tetragonal ScCrFe2C [No. 123]
functional: PBEsol+SOC
calculated band gap: 0.0 eV

SrMoWS6 [C2]
functional: B3LYP
calculated band gap: 1.6 eV

rhombohedral Na4BaAs2 [No. 166]
functional: r2SCAN
calculated band gap: 1.1 eV

C3H12GaN [R3m], at 4 GPa
functional: HSEsol
calculated band gap: 6.5 eV